{"formula": "HfZrFeSi2", "sg": "C2/m", "xc": "DFT (r2SCAN)", "distance between the nearest iron and silicon atoms [Å]": 2.27, "distance between the nearest zirconium and silicon atoms [Å]": 2.70, "distance between the nearest hafnium and silicon atoms [Å]": 2.74}
{"formula": "orthorhombic Y₁₂Co₅In", "sg": "Immm", "xc": "DFT (r2SCAN)", "density of states at the Fermi level [per eV per atom]": 0.68}
{"formula": "orthorhombic Rb₂Cu₂VTe₄", "sg": "C222", "xc": "r²SCAN+rVV10", "5s orbital population per Te atom (occupied states)": 1.8, "Te 5s-band center vs. EF (occupied states) [eV]": -11.38, "5p orbital population per Te atom (occupied states)": 4.8, "Te 5p-band center vs. EF (occupied states) [eV]": -2.92}
{"formula": "Zn3Mn2Ta6O20", "sg": "P1", "xc": "r²SCAN+U", "average Bader volume per Zn atom [Å3]": 9.8, "average Bader volume per Mn atom [Å3]": 10.2, "average Bader volume per Ta atom [Å3]": 9.0, "average Bader volume per O atom [Å3]": 13.3}
{"formula": "Ba3ScBi3", "sg": "P21/c", "xc": "r²SCAN+rVV10 shifted to the HSE06 gap", "zero-frequency electronic refractive index": 3.03, "high-frequency dielectric constant ε∞": 9.16, "index of refraction n for 589 nm light": 3.72, "long-wavelength birefringence": 0.132, "Δn at 589 nm": 0.489, "direct absorption onset at α = 1 μm⁻¹ [eV]": 1.53}
{"formula": "tetragonal Fe₃Ni₄Al", "sg": "I4/mmm", "xc": "DFT (r2SCAN)", "calculated band-gap energy [eV]": 0.00}
{"formula": "triclinic Sm₂Cu(SO₄)₂(TeO₃)₂", "sg": "P1̄", "xc": "DFT (r2SCAN)", "effective hole mass along a direction 10 degrees from the crystallographic b axis [m0]": 40}
{"formula": "trigonal Cs₃Cd₂PuBr₉", "sg": "P3̄m1", "xc": "r²SCAN+U", "density of states at the Fermi level [per eV per atom]": 0.25}